First-principles data

VN (space group P-6m2), K on V's site, rich limits set by the pure elements or spontaneous vacancies, ignoring other compounds | optB86b-vdW on r2SCAN geometries (remark: not checked against measurements; a structure wasn't relaxed in its final electronic state) | heat of solution of bulk potassium at the V-rich limit 9.64 eV | heat of solution of bulk potassium at the N-rich limit 6.90 eV